Relaxed structures from a DFT study of these cases:
- an N dangling bond (backed by three Ga) with Se in place of the N near the interface of Al2SiO5 on GaN(0001)
- an N dangling bond (backed by three Ga) near the interface of Al2SiO5 on GaN(0001)

They can include metastable forms and reference structures, such as a clean host or a free molecule. Learned potentials proposed many of the starting structures, and made any amorphous part.

A periodic cell (Al30Ga75H3N74O76SeSi15), relaxed in HSE06:
274
Lattice="11.4785 0 0 -0.4415 11.47 0 0.5053 -0.5656 23.5528" pbc="T T T"
N 11.253 4.724 0.001
N 4.911 6.321 0.018
N 3.572 0.918 0.059
N 0.477 1.671 0.066
N 2.733 3.962 0.088
N 10.326 7.895 0.085
N 7.225 8.683 0.074
N 1.009 10.157 0.051
N 9.401 10.865 0.084
Ga 8.471 0.697 0.492
Ga 5.356 1.468 0.525
Ga 7.537 3.592 0.536
Ga 4.53 4.528 0.586
Ga 1.478 5.297 0.649
Ga 3.6 7.567 0.567
Ga 5.836 9.888 0.58
Ga 2.813 10.57 0.618
Ga 2.249 2.202 0.702
Ga 10.69 2.999 0.653
Ga 10.018 6.052 0.651
Ga 6.579 6.958 0.664
Ga 0.612 8.366 0.677
Ga 8.945 9.089 0.738
Ga -0.322 11.391 0.725
N 8.472 0.69 2.482
N 5.396 1.446 2.502
N 7.599 3.734 2.497
N 5.843 9.895 2.548
N 2.294 2.203 2.627
N 10.691 2.985 2.599
N 4.519 4.507 2.562
N 1.443 5.303 2.598
N 9.846 6.051 2.583
N 6.716 6.832 2.596
N 3.612 7.579 2.56
N 0.569 8.346 2.609
N 2.757 10.628 2.578
N -0.342 11.387 2.643
N 8.951 9.107 2.654
Ga 8.048 5.531 3.146
Ga 6.719 0.196 3.186
Ga 3.642 0.933 3.214
Ga 8.915 2.468 3.176
Ga 5.833 3.234 3.169
Ga 2.762 4.003 3.208
Ga 11.158 4.766 3.224
Ga 4.938 6.297 3.185
Ga 10.281 7.834 3.249
Ga 7.159 8.615 3.221
Ga 4.079 9.354 3.199
Ga 9.355 10.907 3.233
Ga 0.532 1.708 3.258
Ga 1.885 7.072 3.253
Ga 1.006 10.127 3.255
N 6.723 0.191 5.144
N 8.925 2.47 5.131
N 5.837 3.238 5.126
N 8.05 5.53 5.117
N 4.947 6.298 5.141
N 3.632 0.939 5.169
N 0.54 1.703 5.202
N 2.747 3.996 5.164
N 11.148 4.765 5.165
N 1.87 7.07 5.194
N 10.271 7.838 5.189
N 7.159 8.604 5.168
N 4.073 9.361 5.159
N 0.99 10.13 5.199
N 9.367 10.9 5.177
Ga 11.575 -0.081 5.838
Ga 8.485 0.699 5.8
Ga 5.394 1.464 5.785
Ga 2.312 2.217 5.819
Ga 10.688 2.983 5.79
Ga 7.601 3.747 5.761
Ga 4.514 4.517 5.777
Ga 1.435 5.278 5.802
Ga 9.816 6.042 5.771
Ga 6.714 6.805 5.762
Ga 3.646 7.576 5.805
Ga 0.558 8.35 5.838
Ga 8.927 9.109 5.802
Ga 5.83 9.876 5.799
Ga 2.756 10.628 5.832
N 8.495 0.696 7.747
N 5.381 1.469 7.731
N 10.695 2.983 7.738
N 7.601 3.741 7.715
N 4.503 4.518 7.727
N 1.435 5.281 7.746
N 9.829 6.044 7.715
N 6.706 6.803 7.714
N 3.645 7.571 7.748
N 5.825 9.877 7.749
N 11.566 -0.088 7.801
N 2.304 2.211 7.786
N 0.567 8.365 7.787
N 8.93 9.102 7.753
N 2.747 10.623 7.794
Ga 6.715 0.204 8.348
Ga 8.051 5.54 8.305
Ga 3.64 0.931 8.415
Ga 0.522 1.705 8.396
Ga 8.934 2.482 8.373
Ga 5.823 3.255 8.361
Ga 2.752 4.011 8.394
Ga 11.15 4.766 8.355
Ga 4.946 6.287 8.398
Ga 1.889 7.064 8.391
Ga 10.273 7.83 8.362
Ga 7.153 8.586 8.36
Ga 4.069 9.335 8.431
Ga 9.347 10.876 8.427
Ga 0.988 10.145 8.477
N 8.071 5.552 10.23
N 6.707 0.234 10.27
N 8.947 2.498 10.332
N 5.812 3.271 10.306
N 11.165 4.76 10.305
N 1.892 7.059 10.321
N 10.305 7.817 10.297
N 7.139 8.574 10.298
N 3.636 0.923 10.383
N 0.501 1.7 10.358
N 2.737 4.011 10.36
N 4.937 6.264 10.355
N 4.067 9.304 10.38
N 9.305 10.867 10.404
N 0.974 10.176 10.489
Ga 7.595 3.799 10.85
Ga 9.828 6.045 10.846
Ga 5.401 1.474 10.94
Ga 2.284 2.212 10.888
Ga 6.716 6.784 10.882
Ga 0.579 8.327 10.944
Ga 5.841 9.89 10.897
Ga 11.482 -0.056 11.045
Ga 8.435 0.724 10.96
Ga 10.697 3.012 10.974
Ga 4.497 4.513 11.039
Ga 1.429 5.306 10.957
Ga 8.907 9.024 10.995
Ga 3.635 7.526 11.106
Ga 2.812 10.598 11.112
H 9.024 8.663 12.48
O 5.996 10.348 12.608
O 2.224 2.103 12.749
O 7.565 3.835 12.695
O 9.789 5.677 12.689
O 6.841 6.415 12.667
O 8.338 1.095 12.829
O 5.45 1.828 12.798
O 0.953 8.182 12.754
O 11.079 0.385 12.894
O 11.098 3.164 12.88
O 4.157 4.166 12.906
O 1.175 5.458 12.856
O 3.554 7.077 12.88
O 3.29 10.453 12.879
Al 7.106 2.273 13.418
Al 0.607 1.784 13.514
Al 11.13 4.838 13.482
Al 8.187 5.441 13.489
Al 3.86 2.246 13.603
Al 2.145 6.658 13.782
Al 9.495 0.184 13.872
O 8.131 10.094 13.995
Si 6.447 10.081 14.092
Si 0.545 8.818 14.183
Al 6.357 7.048 14.273
Si 4.279 4.77 14.434
O 1.332 10.199 14.44
Si 2.864 10.803 14.374
O 10.488 8.9 14.463
O 3.438 0.902 14.639
O 8.13 7.045 14.599
O 5.942 8.651 14.616
O 5.562 5.604 14.826
Al 8.831 8.642 14.838
O 8.747 4.494 14.857
O 7.101 2.417 15.09
O 4.092 3.261 15.127
O 2.957 5.521 15.085
O 1.138 7.53 15.073
O 6.476 -0.283 15.159
O 0.758 1.714 15.19
O 11.19 5.234 15.263
O 9.71 0.734 15.453
O 3.553 10.288 15.83
Si 9.753 4.745 16.014
Al 0.104 6.736 16.44
O 8.618 9.235 16.409
Al 5.609 -0.36 16.643
Al 1.063 0.789 16.552
Si 6.66 2.441 16.585
Al 3.599 2.413 16.742
O 5.292 1.526 16.83
O 10.088 3.329 16.787
O 1.808 3.497 16.901
Al 2.797 5.049 16.946
O 0.774 10.553 16.868
Al 9.479 1.351 16.993
O 9.695 6.088 16.957
O 2.681 0.969 17.289
O 6.601 3.883 17.253
O 1.483 6.175 17.407
O 11.169 8.131 17.407
Al 2.662 10.632 17.383
O 7.767 1.605 17.526
Al 0.244 3.215 17.582
O 3.905 6.623 17.67
O 6.732 6.77 17.73
O 11.307 1.375 17.845
O 4 3.891 17.752
Si 8.149 9.697 17.825
O 6.543 10.142 17.765
Si 0.404 9.406 17.971
O 9.373 -0.285 18.22
Al 8.447 6.721 18.238
O 2.036 9.046 18.189
O 4.217 10.802 18.201
Al 2.428 7.316 18.444
Si 5.334 6.904 18.501
Al 5.543 4.08 18.616
O 8.452 8.439 18.809
O 11.322 4.121 18.992
Al 10.76 0.145 19.232
Al 5.446 10.057 19.208
O 11.256 10.193 19.196
O 8.868 5.309 19.305
O 4.992 8.306 19.254
Al 7.529 1.741 19.383
O 9.156 2.55 19.444
O 5.369 5.607 19.535
O 6.134 2.764 19.636
Si 9.827 4.076 19.608
O 7.105 0.093 19.982
O 2.067 6.946 20.044
O 10.693 0.891 20.882
O 5.361 10.022 21.073
O 10.289 3.735 21.2
O 1.745 -0.36 21.311
O 7.656 2.015 21.34
O 1.439 2.567 21.328
O 2.369 4.717 21.341
O 9.437 7.401 21.309
O 4.548 2.357 21.427
O 6.352 7.495 21.384
O 2.945 9.077 21.362
O 8.039 9.861 21.356
Al 9.448 2.142 21.501
Si 6.141 2.825 21.506
O 6.362 4.394 21.505
Al 5.597 5.906 21.522
O 0.333 6.032 21.519
Si 2.39 6.357 21.503
O 4.019 6.724 21.513
O 0.284 8.648 21.457
Si 6.756 10.804 21.478
Al 0.525 4.22 21.64
Al 4.604 8.461 21.562
Al 7.933 8.148 21.721
Al 0.828 0.997 21.758
Al 3.076 3.163 21.799
Si 1.543 9.614 21.828
Si 10.91 7.341 21.88
H 4.04 0.381 22.593
H 9.91 10.218 22.62
Se 8.574 5.041 23.012
N 7.173 -0.329 23.257
N 9.489 1.885 23.411
N 6.269 2.636 23.428
N 2.309 6.534 23.391
N 4.625 8.761 23.521

A periodic cell (Al30Ga75H3N74O76SeSi15, charge +2), relaxed in HSE06:
274
Lattice="11.4785 0 0 -0.4415 11.47 0 0.5053 -0.5656 23.5528" pbc="T T T"
N 7.257 8.67 0.031
N 1.05 10.158 0.028
N 3.597 0.926 0.06
N 0.49 1.675 0.054
N 2.732 3.954 0.105
N 10.358 7.891 0.056
N 9.433 10.866 0.065
N 4.916 6.294 0.429
Ga 8.513 0.703 0.492
Ga 5.389 1.442 0.528
Ga 3.552 7.639 0.492
Ga 10.702 2.999 0.643
Ga 7.553 3.581 0.551
Ga 10.028 6.057 0.633
Ga 5.904 9.906 0.578
Ga 2.834 10.596 0.627
Ga 2.251 2.185 0.71
Ga 4.488 4.406 0.705
Ga 1.48 5.291 0.657
Ga 6.684 7 0.734
Ga 0.625 8.38 0.673
Ga 8.98 9.098 0.714
Ga -0.294 11.392 0.71
N 8.505 0.679 2.474
N 5.425 1.423 2.5
N 7.622 3.723 2.504
N 3.677 7.539 2.51
N 5.891 9.877 2.535
N 2.315 2.18 2.629
N 10.713 2.974 2.585
N 4.532 4.469 2.64
N 1.463 5.282 2.596
N 9.866 6.041 2.56
N 6.76 6.816 2.639
N 0.606 8.331 2.596
N 8.983 9.095 2.628
N 2.793 10.602 2.572
N -0.31 11.37 2.626
Ga 6.757 0.186 3.193
Ga 3.67 0.918 3.225
Ga 8.944 2.454 3.184
Ga 5.872 3.194 3.205
Ga 2.755 3.97 3.25
Ga 11.171 4.751 3.225
Ga 8.093 5.502 3.178
Ga 4.984 6.259 3.232
Ga 1.901 7.042 3.242
Ga 10.308 7.82 3.246
Ga 7.208 8.621 3.249
Ga 4.135 9.354 3.192
Ga 9.389 10.896 3.23
Ga 0.548 1.69 3.26
Ga 1.034 10.115 3.259
N 6.745 0.171 5.14
N 8.945 2.455 5.129
N 5.86 3.217 5.143
N 8.072 5.515 5.129
N 4.1 9.336 5.14
N 3.654 0.921 5.169
N 0.556 1.688 5.196
N 2.76 3.978 5.183
N 11.165 4.754 5.159
N 4.971 6.283 5.158
N 1.902 7.057 5.173
N 10.293 7.823 5.178
N 7.185 8.589 5.175
N 1.012 10.116 5.191
N 9.388 10.883 5.168
Ga 11.593 -0.095 5.842
Ga 8.507 0.682 5.806
Ga 5.415 1.44 5.8
Ga 2.325 2.193 5.832
Ga 10.707 2.969 5.797
Ga 7.625 3.728 5.781
Ga 4.532 4.494 5.796
Ga 1.45 5.266 5.811
Ga 9.839 6.031 5.785
Ga 6.741 6.791 5.787
Ga 3.667 7.562 5.822
Ga 0.579 8.338 5.837
Ga 8.956 9.097 5.815
Ga 5.854 9.861 5.812
Ga 2.776 10.61 5.835
N 8.505 0.682 7.746
N 5.396 1.451 7.735
N 10.706 2.97 7.737
N 7.613 3.728 7.722
N 4.514 4.504 7.733
N 1.444 5.275 7.745
N 9.839 6.034 7.718
N 6.718 6.794 7.725
N 11.578 -0.103 7.795
N 2.314 2.195 7.785
N 3.654 7.561 7.752
N 0.578 8.351 7.778
N 8.942 9.088 7.756
N 5.837 9.861 7.753
N 2.76 10.606 7.789
Ga 8.062 5.527 8.318
Ga 6.728 0.189 8.364
Ga 3.651 0.918 8.417
Ga 0.53 1.689 8.4
Ga 8.945 2.467 8.381
Ga 5.834 3.239 8.368
Ga 2.758 3.998 8.395
Ga 11.158 4.754 8.36
Ga 4.955 6.276 8.406
Ga 1.896 7.056 8.402
Ga 10.284 7.817 8.373
Ga 7.167 8.576 8.38
Ga 4.08 9.324 8.447
Ga 9.359 10.866 8.43
Ga 0.998 10.13 8.479
N 8.07 5.541 10.236
N 6.713 0.219 10.284
N 8.948 2.486 10.335
N 5.815 3.257 10.306
N 11.164 4.75 10.301
N 1.89 7.056 10.327
N 10.306 7.806 10.306
N 7.145 8.568 10.317
N 3.639 0.918 10.375
N 0.502 1.685 10.356
N 2.735 4.001 10.352
N 4.936 6.259 10.355
N 4.07 9.301 10.393
N 9.307 10.858 10.394
N 0.974 10.163 10.487
Ga 5.403 1.462 10.944
Ga 2.284 2.201 10.883
Ga 7.596 3.785 10.855
Ga 1.428 5.297 10.95
Ga 9.827 6.032 10.852
Ga 6.716 6.773 10.888
Ga 5.845 9.882 10.926
Ga 11.479 -0.07 11.045
Ga 8.443 0.713 10.969
Ga 10.699 3 10.969
Ga 4.498 4.502 11.023
Ga 0.577 8.32 10.96
Ga 8.916 9.022 11.005
Ga 3.635 7.519 11.11
Ga 2.807 10.6 11.104
H 9.069 8.724 12.499
O 5.957 10.329 12.646
O 2.219 2.074 12.745
O 7.553 3.817 12.699
O 9.771 5.657 12.691
O 6.817 6.395 12.671
O 8.331 1.07 12.838
O 5.442 1.818 12.803
O 1.15 5.472 12.835
O 0.918 8.189 12.788
O 11.053 0.363 12.89
O 11.096 3.151 12.87
O 4.141 4.162 12.877
O 3.527 7.088 12.884
O 3.247 10.539 12.882
Al 7.102 2.256 13.42
Al 0.589 1.76 13.493
Al 11.125 4.824 13.464
Al 8.168 5.43 13.487
Al 3.852 2.255 13.582
Al 2.091 6.695 13.758
Al 9.478 0.159 13.893
O 8.095 10.076 14.043
Si 6.412 10.056 14.127
Si 0.501 8.839 14.215
Al 6.336 7.036 14.274
Si 4.233 4.788 14.395
O 1.283 10.235 14.441
Si 2.807 10.85 14.374
O 10.451 8.92 14.536
O 8.111 7.038 14.594
O 3.429 0.949 14.696
O 5.906 8.627 14.65
O 5.504 5.617 14.828
O 8.674 4.481 14.872
Al 8.79 8.631 14.888
O 2.883 5.506 15.028
O 7.109 2.33 15.102
O 4.063 3.28 15.099
O 1.098 7.548 15.1
O 6.447 -0.322 15.217
O 0.714 1.647 15.165
O 11.154 5.212 15.242
O 9.68 0.684 15.493
O 3.482 10.294 15.817
Si 9.719 4.723 15.99
Al 11.528 6.724 16.438
Al 0.95 0.728 16.539
O 8.517 9.15 16.484
Al 5.478 -0.324 16.619
Al 3.481 2.35 16.627
Si 6.622 2.405 16.576
O 5.231 1.518 16.836
O 10.037 3.318 16.786
O 1.718 3.451 16.796
Al 2.693 4.989 16.837
O 9.678 6.076 16.928
O 0.674 10.492 16.878
Al 9.414 1.313 17.024
O 6.511 3.864 17.198
O 2.585 0.921 17.267
O 1.44 6.138 17.39
Al 2.554 10.596 17.358
O 3.872 6.589 17.484
O 11.103 8.072 17.483
O 7.718 1.651 17.606
Al 11.668 3.191 17.558
O 6.748 6.796 17.577
O 3.866 3.834 17.699
O 11.253 1.363 17.855
Si 8.115 9.684 17.9
O 6.53 10.184 17.922
Si 0.336 9.365 18.011
O 9.36 -0.31 18.226
Al 8.455 6.748 18.172
Si 5.308 6.881 18.235
O 1.981 9.006 18.179
O 4.126 10.749 18.173
Al 2.426 7.278 18.369
Al 5.402 4.006 18.496
O 8.4 8.411 18.886
O 11.333 4.16 18.956
O 4.907 8.171 19.138
Al 5.286 9.869 19.109
O 11.219 10.179 19.236
Al 10.728 0.144 19.254
O 8.846 5.35 19.29
O 5.356 5.594 19.322
Al 7.534 1.974 19.457
O 9.202 2.616 19.452
Si 9.852 4.149 19.595
O 6.085 2.954 19.717
O 2.232 6.929 20.007
O 7.487 0.44 20.32
O 10.7 0.943 20.884
O 5.504 10.039 20.908
Al 5.538 6.031 21.011
O 10.318 3.83 21.198
O 1.753 -0.338 21.298
O 1.468 2.586 21.331
O 2.449 4.715 21.341
O 9.517 7.351 21.282
O 6.392 7.502 21.309
O 3.03 9.179 21.324
O 7.685 2.603 21.391
O 0.382 8.631 21.424
O 8.126 9.82 21.371
Al 9.445 2.224 21.474
O 4.564 2.273 21.476
O 0.467 6.061 21.497
Si 2.401 6.348 21.49
Si 6.885 10.813 21.47
Si 6.069 2.961 21.606
Al 0.574 4.22 21.621
O 4.069 6.773 21.613
Al 8.005 8.113 21.649
Al 4.65 8.545 21.604
Al 0.832 1.018 21.742
Al 3.119 3.153 21.808
O 5.788 4.569 21.831
Si 1.598 9.647 21.804
Si 10.987 7.346 21.856
H 4.069 0.407 22.595
H 9.926 10.229 22.6
Se 8.533 5.047 22.992
N 7.214 -0.343 23.25
N 9.493 1.897 23.391
N 2.322 6.535 23.389
N 6.267 2.644 23.486
N 11.764 4.169 23.534
N 4.678 8.799 23.51
